r2SCAN+U gives orthorhombic Rb$_{2}$CoPdO$_{4}$ (space group Amm2) a nearest neighbours (Co–O) of 1.78 Å, a nearest neighbours (Pd–O) of 2.00 Å and a nearest neighbours (Rb–O) of 2.77 Å.

r2SCAN gives monoclinic Sc$_{6}$P$_{5}$Cl (space group C2/m) a nearest neighbours (Sc–P) of 2.54 Å and a nearest neighbours (Sc–Cl) of 2.79 Å.